Simulation summary

According to DFT-r2SCAN, AuAgSe (#11) has a calculated band gap of 0.7 eV.

According to r2SCAN+D3(BJ)-ATM, K2NaBi (P63/mmc) has an energy of formation of -0.5 eV per atom.